First-principles data

tetragonal copper monofluoride (I4/mmm, no. 139) by rev-vdW-DF2 -> net spin moment 0.03 μ_B/atom
rhombohedral BrClCsLi (R3m, no. 160), at 1 GPa by WC -> atomic volume 27.8 Å3/atom
21R-carborundum (R3m, no. 160), +3% uniaxial strain along [0001] by DFT (PBEsol) -> hole eff. mass (directional harmonic avg.) 0.689 m₀, E_strained − E_unstrained 14.86 meV per atom, uniaxial stress (tension positive) 15.14 GPa [expt.: unstrained SiC (phase not stated): hole mass = 1 m_e (mean value)]
PtCu3Al8 (C222) by DFT (PBEsol) -> longest Pt bond length in the first coordination shell 2.612 Å
cubic tin phosphide (SnP2) (Pa-3, no. 205) by revTPSS -> atomic volume 20.9 Å3/atom
orthorhombic lead hafnium niobium oxide (Pb3HfNb2O9) (Cmmm, no. 65), +1.2% biaxial strain in the (001) plane by SevenNet-0 (machine-learned potential) -> atomic volume 14.3 Å3/atom
In5Ga2NAs6 (R3m) by DFT (PBEsol) -> atomic volume 24.7 Å3/atom
SnPt4Se10, sheet, +1% biaxial strain in its plane by GFN1-xTB (tight binding) -> E_strained − E_unstrained 1.789 meV per atom, mean in-plane stress (σ_xx + σ_yy)/2 (negative in compression) 0.711 N/m
rhombohedral rubidium lanthanum sulfide (RbLaS2) (R-3m, no. 166), -2% biaxial strain in the (0001) plane by WC -> calculated E_g (direct) 2.565 eV
orthorhombic yttrium manganese aluminum antimonide (Y2Mn2AlSb) (Amm2, no. 38) by DFT (PBEsol) -> ΔH_f -0.29 eV atom⁻¹
TaCSi (Fdd2), at 1.5 GPa by PET-OMAD-S (machine-learned potential) (remark: doubtful: it relaxed to a cell whose proportions differ from the given one's by over 8%) -> atomic volume 11.6 Å3/atom
orthorhombic AsPZn3 (Cmme, no. 67) by DFT (r2SCAN) -> a 8.003 Å, lattice constant b 8.226 Å, c lattice constant 5.776 Å, mass per unit volume 5.276 g/cc, average distance from each atom to its closest neighbor 2.462 Å, shortest bond length from P to its first coordination sphere 2.438 Å
monoclinic palladium magnesium nickel oxide (Pd2MgNiO4) (C2/m, no. 12) by hybrid DFT (HSE06) -> maximum local spin moment 0.809 μ_B
hexagonal Na-Pb-Sn compound Na2PbSn (P6_3/mmc, no. 194) by DFT (PBEsol) -> ΔH_f -0.13 eV atom⁻¹
orthorhombic cobalt nickel fluoride (CoNiF4) (Cmmm, no. 65), +1.2% biaxial strain in the (001) plane by LDA+U (remark: doubtful: the cell isn't fully relaxed) -> maximum local spin moment 2.693 μ_B, E_strained − E_unstrained -2.080 meV per atom, average in-plane normal stress (+ tensile, − compressive) 1.110 GPa
wurtzite magnesium telluride, +1.5% biaxial strain in the (0001) plane by DFT (PBE) (remark: without LO-TO splitting) -> top zone-centre optical mode 248 cm⁻¹